Calculated properties

| Formula | Symmetry | System | Method | Result |
|---|---|---|---|---|
| CuF6Ni | R-3 | temperature: 600 K | r²SCAN+U | cubic anharmonicity of the forces at classical thermal amplitudes as a percentage of the harmonic term 27; percentage contribution of four-phonon processes to the scattering of heat-carrying phonons 13; percentage of κ_lat carried by phonon coherences 11 |
| Al3InN4 | Cm | temperature: 300 K | DFT (r2SCAN) | cubic anharmonicity of the forces at classical thermal amplitudes as a percentage of the harmonic term 13; percentage contribution of four-phonon processes to the scattering of heat-carrying phonons 3; percentage of κ_lat carried by phonon coherences 0.00 |
| GeKS4Tb | P2_1 | temperature: 600 K | r²SCAN+rVV10 | cubic anharmonicity of the forces at classical thermal amplitudes as a percentage of the harmonic term 26; percentage contribution of four-phonon processes to the scattering of heat-carrying phonons 18; percentage of κ_lat carried by phonon coherences 28 |
| BiSc3S6 | P21/m | at 300 K | DFT (r2SCAN) | cubic anharmonicity of the forces at classical thermal amplitudes as a percentage of the harmonic term 17; percentage contribution of four-phonon processes to the scattering of heat-carrying phonons 10; percentage of κ_lat carried by phonon coherences 24 |
| CsPr(SO4)2 | Pnna | at 300 K | DFT (r2SCAN) | cubic anharmonicity of the forces at classical thermal amplitudes as a percentage of the harmonic term 14; percentage contribution of four-phonon processes to the scattering of heat-carrying phonons 15; percentage of κ_lat carried by phonon coherences 27 |
| Ge3Y | Cmcm | temperature: 300 K | DFT (r2SCAN) | cubic anharmonicity of the forces at classical thermal amplitudes as a percentage of the harmonic term 20; percentage contribution of four-phonon processes to the scattering of heat-carrying phonons 30; percentage of κ_lat carried by phonon coherences 10 |
| HfTi3O8 | P-1 | at 600 K | DFT (r2SCAN) | cubic anharmonicity of the forces at classical thermal amplitudes as a percentage of the harmonic term 17; percentage contribution of four-phonon processes to the scattering of heat-carrying phonons 14; percentage of κ_lat carried by phonon coherences 47 |
| Mg3SnTe4 | P2/c | at 300 K | r²SCAN+rVV10 | cubic anharmonicity of the forces at classical thermal amplitudes as a percentage of the harmonic term 25; percentage contribution of four-phonon processes to the scattering of heat-carrying phonons 11 |